La2ZnO4 [I4/mmm, no. 139] | a calculation of effective masses (r2SCAN on HSE06's structure, without spin-orbit coupling) (remark: or more) | largest principal effective mass of holes: 50 m₀
LiYCu2P2 [P-3m1, no. 164] | GGA-PBEsol | crystallographic density Dx: 5.45 g/cm3 | DOS at the Fermi level: 0.08 per eV per atom